- C14H15Br2NO (P-1): r2SCAN+rVV10 average electron effective mass 4.60 m_e
- LaFe5 (P6/mmm): r²SCAN elastic stiffness constant C11 145 GPa, elastic stiffness constant C12 58.0 GPa, elastic stiffness constant C13 85.4 GPa, elastic stiffness constant C33 187 GPa, elastic stiffness constant C44 58.6 GPa